Calculated properties

| Formula | Symmetry | Case | Functional | Result |
|---|---|---|---|---|
| CaNi4S8 | R-3m | - | DFT-PBEsol | E_form -0.6 eV/atom |
| zirconium(IV) sulfide | No. 186 | +2% uniaxial strain along [11-20] | PET-OMat-S+D3(BJ) (machine-learned potential) | volume per atom 22 Å^3/atom |
| Ag3PdCu2Sn2 | No. 38 | - | TM | calculated band gap 0.0 eV |
| Ba2LiAuAs2 | P-6m2 | +2% biaxial strain in the (10-10) plane | DFT-PBEsol | frequency of the lowest Γ-point optical mode (negative values denote imaginary frequencies) 60.40 cm-1 |